Simulation summary

Within r2SCAN, the Σ9 (114)[1-10] symmetric tilt grain boundary in rock-salt MgO is found to have a shortest Mg-Mg distance of 2.78 Å, a min. Mg–O distance, d_min of 1.86 Å and a shortest O-O distance of 2.82 Å.